First-principles data

Within rev-vdW-DF2, AlClI3* → AlI3* + Cl* on the Al-terminated NiAl(100) surface (remark: this method missed its lab check; an adsorbate has partly split) is found to have a transition-state energy relative to the adsorbed reactant of 0.19 eV.
the SiH2Cl2* → SiHCl2* + H* elementary reaction on Si-terminated IrSi ((011) facet, axes b < a < c) with an Cl precoverage of 8.9 per nm² (periodic surface cell of 1.57 square nanometres) was studied in RPBE//rev-vdW-DF2 (remark: the reactant is unbound in this method, so this means little), where its transition-state energy relative to the adsorbed reactant equals 1.94 eV.
the reaction Ni(CH3NC(CH3)NCH2)(Me-amd)* → Ni(Me-amd)* + CH3NC(CH3)NCH2* on Ni/Si-terminated NiSi(010) (axes b < a < c) (Me-amd: N,N'-dimethylacetamidinate) was studied in rev-vdW-DF2 (remark: this method missed its lab check; the surface itself rearranges; the path may rise further; only an estimate, as no saddle converged), where its transition-state energy relative to the adsorbed reactant equals 0.01 eV.
the reaction Ni(CH2CHCH2)(Cp)* → Ni(Cp)* + CH2CHCH2* on Ni-terminated δ-Ni2Si(100) (axes b < a < c) precovered with 2.9 N(CH3)2 per nm² (1.05 nm² cell) was studied in RPBE//rev-vdW-DF2 (remark: the layer rearranges into a higher form than its reference, and a lower one may exist; an adsorbate's ring lies on the surface, and has nearly left its metal; the surface itself rearranges; the reactant is unbound in this method, so this means little), where its transition-state energy relative to the adsorbed reactant equals 0.81 eV.